DFT results

BiGaNi2Zr2(0 0 1) surface (space group I-42d), terminated by Zr over GaBi, from the bulk band edges
functional: DFT-r2SCAN
ionization potential: 4.28 eV

juangodoyite Na2CuC2O6(0 0 1) surface, terminated by NaO over CO, from the bulk band edges
functional: DFT-r2SCAN
ionization potential: 5.89 eV

Lu2Cu2O5 (space group Pna21), (100) surface, ending in half a plane of O over Cu, Lu, half a plane of O, O, 2 O, Lu, Cu, Cu, Lu, 2 O, O, 2 O, Lu, Cu, Cu, Lu, 2 O, O, 2 O, Lu, Cu, Cu, Lu, 2 O and O, from the bulk band edges
functional: DFT-r2SCAN
ionization potential: 5.82 eV

Nb6LuCl18(10-14) surface (space group R-3), terminated by Cl over Cl, Cl, Cl, Nb and Cl, from the bulk band edges
functional: DFT-HSE06
ionization potential: 6.03 eV

stannous oxalate (SnC2O4) (space group C2/c), (1 1 -1) surface, terminated by SnO over O, from the bulk band edges
functional: DFT-HSE06
ionization potential: 6.60 eV

RhAlO3(10-11) surface (space group P63/mmc), terminated by half a layer of Rh over 2 O, from the bulk band edges
functional: DFT-r2SCAN
ionization potential: 5.63 eV

silver fluorophosphate (Ag2PO3F) (space group C2/c), (1 0 0) surface, terminated by O (out of OF) over P, O, F (out of OF) and Ag, from the bulk band edges
functional: DFT-r2SCAN
ionization potential: 7.31 eV

LiGe2N3(0 1 0) surface (space group Cmc21), terminated by LiGe2N2 over N, from the bulk band edges
functional: DFT-HSE06
ionization potential: 6.73 eV

Sr6BiAl(BO3)6 (space group R-3), (3-2-12) surface, ending in half a plane of O over O, half a plane of O and O, from the bulk band edges
functional: DFT-r2SCAN
ionization potential: 5.94 eV

Gd4Ba3O9(0001) surface (space group R32), terminated by Gd over 3 O, from the bulk band edges
functional: DFT-HSE06
ionization potential: 2.71 eV

Sc2Sr3O6(1 0 3) surface (space group I4/mmm), terminated by Sr over 2 O, from the bulk band edges
functional: DFT-HSE06
ionization potential: 4.11 eV

Al2BaSi3O4N4(1 3 0) surface (space group Cmc21), terminated by AlON2 over Si, from the bulk band edges
functional: DFT-r2SCAN
ionization potential: 6.01 eV

BiSrO3(1 0 -1) surface (space group P21/c), terminated by O over O and O, from the bulk band edges
functional: DFT-HSE06
ionization potential: 4.76 eV

Rb2CsSiF7(2 1 0) surface (space group P4/mbm), terminated by Rb over CsF (out of CsSiF), F, 2 F, Si (out of CsSiF) and 2 F, from the bulk band edges
functional: DFT-r2SCAN
ionization potential: 5.89 eV

Bi2GeO5(1 1 0) surface (space group Cmc21), terminated by Bi over O and O, from the bulk band edges
functional: DFT-HSE06
ionization potential: 5.64 eV

ZrCaGeO5(1 0 0) surface (space group P-1), terminated by Ca over O, from the bulk band edges
functional: DFT-r2SCAN
ionization potential: 4.68 eV